| formula | symmetry | system | functional | remark | result | observed |
|---|---|---|---|---|---|---|
| Ga4In2P5As | Cm | - | PBEsol | - | directionally averaged hole effective mass (harmonic mean) 0.195 mₑ | - |
| Ga3AlP3As | Cm | +1% biaxial strain in the (001) plane | PBE+D3 | - | directionally averaged hole effective mass (harmonic mean) 0.202 mₑ; elastic strain energy 1.917 meV/atom; ⟨σ∥⟩ (tension positive) 1.434 GPa | - |
| Bi2Te3 | R-3m | - | revPBE+D3(BJ) | doubtful: the gap is so narrow that the bands may be inverted | directionally averaged hole effective mass (harmonic mean) 0.046 mₑ | hole mass = 0.2 m_e (300 K) |
| Ti3SrBa2O9 | Amm2 | - | PBEsol | doubtful | directionally averaged hole effective mass (harmonic mean) 1.152 mₑ | - |
| Ba3ZrTi2O9 | P4/mmm | -1.2% biaxial strain in the (001) plane | WC | doubtful | directionally averaged hole effective mass (harmonic mean) 1.158 mₑ | - |
| BaPbSn2O6 | P4/mmm | - | vdW-DF-cx | doubtful | directionally averaged hole effective mass (harmonic mean) 1.462 mₑ | - |
| HfZrSr2O6 | P4/mmm | constrained to the Sr2ZrTiO6 lattice | r2SCAN | doubtful | directionally averaged hole effective mass (harmonic mean) 1.250 mₑ | - |
| YScIn2N4 | P1 | - | PBE | doubtful | directionally averaged hole effective mass (harmonic mean) 0.685 mₑ | - |
| SnTiPb2O6 | P4/mmm | - | PBE | doubtful | directionally averaged hole effective mass (harmonic mean) 1.449 mₑ | - |
| ordered Sn0.25Si0.75O2 | C2 | - | mBJ | doubtful | directionally averaged hole effective mass (harmonic mean) 7.180 mₑ | - |
| GeO2 | Ima2 | - | PBEsol | doubtful | directionally averaged hole effective mass (harmonic mean) 5.001 mₑ | - |
| TaYO4 | P21 | +1.6% (001) biaxial strain | PBE | doubtful | directionally averaged hole effective mass (harmonic mean) 1.971 mₑ | - |
| MoS2 | - | sheet, +2.4% biaxial strain in its plane | non-SCC DFTB+LJ (tight binding) | - | directionally averaged hole effective mass (harmonic mean) 0.590 mₑ; elastic strain energy 23.59 meV/atom; avg. in-plane σ2D (tension > 0) 4.901 N/m | - |
| Ta2LuYO8 | P2 | +1.2% (010) biaxial strain | SCAN | - | directionally averaged hole effective mass (harmonic mean) 1.938 mₑ | - |
| Zn3Cd3S5Se | Cm | +1% (001) biaxial strain | GLLB-SC | - | directionally averaged hole effective mass (harmonic mean) 0.428 mₑ | - |
| orthorhombic PbF2 | - | - | r2SCAN | doubtful | directionally averaged hole effective mass (harmonic mean) 1.892 mₑ | - |
| BiNbLi2O6 | R-3 | +1.5% [0001] uniaxial strain | PBE | - | directionally averaged hole effective mass (harmonic mean) 2.320 mₑ | - |
| HfZr2TiO8 | I-42m | - | PBE | - | directionally averaged hole effective mass (harmonic mean) 1.710 mₑ | - |
| GeSi2N4 | Cc | - | PBE+D3(BJ) | doubtful | directionally averaged hole effective mass (harmonic mean) 1.423 mₑ | - |
| Al2YLaO6 | I-42m | - | PBEsol | - | directionally averaged hole effective mass (harmonic mean) 1.098 mₑ | - |
| RuTiO3 | R3c | pressurized to 5 GPa | GLLB-SC | - | directionally averaged hole effective mass (harmonic mean) 1.257 mₑ | - |
| 2H-AlP | - | - | LAK | - | directionally averaged hole effective mass (harmonic mean) 0.477 mₑ | - |
| Ge3HfTi2O9 | P4mm | - | PBE | - | directionally averaged hole effective mass (harmonic mean) 0.801 mₑ | - |
| BiKO2 | R-3m | pressurized to 5 GPa | PBE+D3 | doubtful | directionally averaged hole effective mass (harmonic mean) 2.181 mₑ | - |